{"formula": "monoclinic Ba2NbVS6", "sg": "C2/m, monoclinic", "xc": "r2SCAN", "largest spin moment within a sphere [μB]": 1.44}
{"formula": "hexagonal LaCoNi", "sg": "P-6m2, hexagonal", "xc": "r2SCAN", "largest spin moment within a sphere [μB]": 1.51}
{"formula": "monoclinic PaMo5O16", "sg": "P2, monoclinic", "xc": "r2SCAN+U", "largest spin moment within a sphere [μB]": 0.43}
{"formula": "ScFe2NiC", "sg": "P4/mmm", "xc": "r2SCAN", "largest spin moment within a sphere [μB]": 1.99, "best other order less best altermagnet [meV per magnetic atom]": -19}